Ru (P6_3/mmc), O-P pair (interstitial O and P on Ru's site), 96-site supercell, 1.66 Å apart, sharing no host neighbours, O beside 3 Ru by r2SCAN meta-GGA -> displacement of P from the ideal lattice site 0.65 Å